CuAu [P-6m2] / mBEEF / formation energy: -0.02 eV per atom [experiment: CuAu (phase not stated): formation enthalpy = -4.46 kcal/mol (298.15 K)]